Calculated properties

Mn2O8SnSr2 (C2/m, no. 12), (110) surface, 10.4 Å film by HISS -> magnetic moment 0.46 μB per atom
Mg2MnIBr5 (Cm) by SCAN+rVV10 -> magnetic moment 0.56 μB per atom